Calculated properties

Q: What does PBEsol give for NbZr [Cmmm]?
A: The volume is 19.4 Å³/atom.

Task: estimate the PBEsol result for Co<sub>2</sub>CaGe<sub>2</sub> [I4/mmm] (lattice fixed to that of YCo<sub>2</sub>Ge<sub>2</sub>).
Answer: density of states within about 0.2 eV of the Fermi level 0.455 states/eV per atom, Drude plasma energy (mean over directions) 3.857 eV, Drude plasma energy (in the basal plane) 3.443 eV, Drude plasma energy (along c) 4.574 eV, resistivity times mean free path, ρλ (mean over directions) 15.89 10⁻¹⁶ Ω m² and resistivity times mean free path, ρλ (in the basal plane) 17.84 10⁻¹⁶ Ω m²

Task: estimate the GFN1-xTB (tight binding) result for Nb<sub>2</sub>SSe<sub>3</sub> [P3m1].
Answer: density of states within about 0.2 eV of the Fermi level 1.427 states/eV per atom

Task: estimate the r²SCAN+D3(BJ) result for cubic K2SiF6 [Fm-3m] (-0.8% uniaxial strain along [001]).
Answer: electron effective mass 0.57 m_e

Task: estimate the PBE result for Ni<sub>3</sub>CoSi<sub>4</sub> [Pm] (+3% strain applied along the [010] axis).
Answer: longest distance from Co to its first shell of neighbours 2.360 Å and mean transverse strain -1.328 %

Q: What does rVV10 give for Sc3RuIr2P3 [Amm2] (-2% biaxial strain in the (010) plane)?
A: The density of states within about 0.2 eV of the Fermi level is 0.518 states/eV per atom.

Q: What does PBEsol give for HfTiV2O8 [C222] (on the lattice of HfTiZr2O8) (remark: doubtful)?
A: The density of states within about 0.4 eV of the Fermi level is 0.459 states/eV per atom and the spin polarisation near the Fermi level is 97.09 %.

Task: estimate the PET-OMAD-S (machine-learned potential) result for TiSiC<sub>2</sub> [P6<sub>3</sub>mc].
Answer: elastic constant C44 49.78 GPa, Poisson's ratio (Hill average) 0.309, longitudinal speed of sound in a polycrystal 8.926 km/s, transverse speed of sound in a polycrystal 4.692 km/s and elastic Debye temperature 689.5 K